Computed values

At the DFT-PBE level, LaAlSi [I41md] shows a shear elastic modulus of 56 GPa and a Young's modulus of elasticity of 136 GPa.
According to DFT-PBE, CaZrGeO5 [P-1, no. 2] has a heat of formation of -2.7 eV per atom.
According to DFT (r2SCAN), WReB [Fddd, no. 70] has a total magnetic moment per atom of 0.0 μB/atom.
According to DFT (r2SCAN), NdFeNi3B [P6/mmm, no. 191] (remark: 4f moments left out) has a total magnetic moment per atom of 0.0 μB/atom.